Calculated properties

## rearranged amorphous Si3N4 with F and NH, one impact of a neutral 35 eV Ar atom, at normal incidence onto a 0 K slab, aimed 0.1 Å from the highest Si, flight line 0.69 Å from F (height 0.6 Å above the top) and 0.10 Å from Si (depth 0.8 Å below the top)
r²SCAN+rVV10 on r²SCAN geometries results
remark: not checked against measurements; a longer run might end differently; one trajectory, not a mean; a learned potential made the glass
net energy change of the relaxed slab plus any departed species at rest, relative to the pristine slab and the free projectile: 2.72 eV

## fluorinated monoclinic HfO2 (-111) with 18.3 fluorine atoms per square nanometre, after 4.6 replacements per square nanometre of an O atom by 2 fluorine atoms, one impact of a neutral 50 eV Ar atom, normal incidence, aimed 0.1 Å from the highest Hf atom, on a line passing 1.35 Å from an F 1.2 Å above the top and 1.67 Å from an F 1.0 Å above the top, slab at 0 K
r²SCAN results
remark: not checked against measurements; a longer run might end differently; one trajectory, not a mean
net energy change of the relaxed slab plus any departed species at rest, relative to the pristine slab and the free projectile: 3.40 eV